When a substitutional silicon defect (Si_C) near the SiO2-on-SiC interface (4H polytype, (1-100) plane) (2.1 Å into the 4H-SiC from interface 2, at a site bonded to 4 Si) is calculated with TASK (remark: one site in one model; one charge is only metastable; includes a wider rearrangement of the stack; its rebonding leaves an atom further out short of a bond; not converged with the cell's size; its depth differs with its charge; the same calculation in HSE06 missed its lab check), the transition level above valence band of 4H-SiC (+4/+3) is -0.25 eV and the transition level above valence band of 4H-SiC (+4/+2) is -0.36 eV.

We ran PBEsol on HSE06 geometries on a nickel-for-zirconium substitution in m-O2Zr (charge 0, spin 1, about C1 symmetry, nucleus: O with 3 Zr at 2.05 to 2.20 Å, 4.08 Å from the atom with the most spin) (remark: a lower, rearranged state exists; not a gapped ground state in this method; the sign means little, as η is near 1) and found that its quadrupole coupling eQVzz/h of ¹⁷O is 0.96 MHz.